Task: estimate the PET-OMAD-S (machine-learned potential) result for V2IrC (space group R3m).
Answer: bulk modulus 276 GPa

Task: estimate the MACE-MPA-0 (machine-learned potential) result for tetragonal PdNi₂In (space group P4/mmm).
Answer: bulk modulus 139 GPa

Q: What does DFT (PBEsol) give for tetragonal Zr₄C₅ (space group I4/m)?
A: The bulk modulus is 175 GPa.

Q: What does DFT (PBEsol) give for Nb6C3N2 (space group C2/m)?
A: The bulk modulus is 271 GPa.

Q: What does MACE-MPA-0 (machine-learned potential) give for monoclinic BaPtSb₂ (space group P2/m)?
A: The bulk modulus is 41 GPa.

Task: estimate the SevenNet-l3i5 (machine-learned potential) result for monoclinic AgCuGa₂S₂Te₂ (space group C2).
Answer: bulk modulus 51 GPa

Q: What does HISS give for tetragonal Cd₂AsCl (space group I4̄2d)?
A: The bulk modulus is 35 GPa.

Q: What does PET-OMAD-S (machine-learned potential) give for Sn5Ge2Si3 (space group R3m)?
A: The bulk modulus is 51 GPa.